DFT results

wurtzite AlN (P63mc), Be on Al's site next to a vacancy of N, charge +1, spin 1/2, about Cs symmetry, nucleus: Al with 4 N at 1.88 to 1.91 Å, 3.0 Å from the atom with the most spin, mean of 2 alike | HSE06 (remark: the isotropic part lacks core polarization) | principal ²⁷Al hyperfine value (smallest in size) 9.21 MHz | principal ²⁷Al hyperfine value (middle in size) 9.30 MHz | principal ²⁷Al hyperfine value (largest in size) 11.8 MHz
theta-Al₂O₃, substitutional Mg impurity at the Al site, charge +1, spin 1, on the Al site with 6 O at a mean 1.93 Å, about Cs symmetry, nucleus: Al with 6 O at 1.87 to 1.97 Å, 1.97 Å from the atom with the most spin, mean of 2 alike | HSE06 (remark: the isotropic part lacks core polarization) | principal ²⁷Al hyperfine value (smallest in size) -6.53 MHz | principal ²⁷Al hyperfine value (middle in size) -8.21 MHz | principal ²⁷Al hyperfine value (largest in size) -8.27 MHz